First-principles data

Compound & Symmetry & System & Method & Result \\
\hline
triclinic C$_{9}$H$_{9}$ClCuN$_{5}$ & #2 & (111) facet, terminated by H over CHCl & r²SCAN+rVV10 & filled surface-state position with respect to the VB maximum 0.19 eV; direction-averaged surface stress (tensile positive) 0.1 N/m \\
monoclinic HfO2 & P21/c & N on O's site next to Sr on Hf's site & r²SCAN & (+2/+3) level relative to the valence band maximum 0.37 eV; (-3/-1) level relative to the valence band maximum 1.85 eV \\
orthorhombic Al3 Ni1 Y1 & #62 & (001) facet, terminated by Y over Al & r²SCAN & WF 2.91 eV \\
cubic S3 Se1 Zn4 & #215 & V$_\text{S}$ center & r²SCAN with HSE06 band edges & no. of unpaired electrons for defect charge +2 0.00; no. of unpaired electrons for defect charge 0 0.00; no. of unpaired electrons for defect charge -1 1; no. of unpaired electrons for defect charge -2 0.00 \\